Simulation summary

Q: What does r²SCAN give for WRu₃N₄ in Cmm2?
A: The calculated VBM–CBM gap is 0.00 eV.

Task: estimate the rev-vdW-DF2 result for HfTeCl₂ in R3m.
Answer: formation energy from the elements -1.09 eV atom⁻¹